Computed values

Crystal & System & Functional & Remark & Oxygen-17 quadrupolar coupling C_Q [MHz] \\
\hline
amorphous InGaZnO4 of low density (5.24 g/cm³) & O atom (bonded to 2 In and 2 Zn; 2.70 Å from the defect) at an O vacancy holding one H (charge -1; as H on metal; the missing O was bonded to 2 In and 1 Ga; nearest metals In at 1.6 Å, In at 2.0 Å, In at 2.9 Å, In at 3.5 Å and Ga at 3.5 Å) & LAK on r²SCAN geometries & such values missed their lab check; a learned potential made the glass; metals trap two of the electrons, and in HSE06 such forms are almost never as stable as charge +1 & -2.15 \\